Calculated properties

tetragonal TaWAl$_6$ [P4/mmm, No. 123]
functional: GGA-PBEsol
ΔE$_f$: -0.22 eV per atom

Ca2ZrTiO6 [Amm2]
functional: MACE-MPA-0+D3(BJ) (machine-learned potential)
ΔE$_f$: -3.33 eV per atom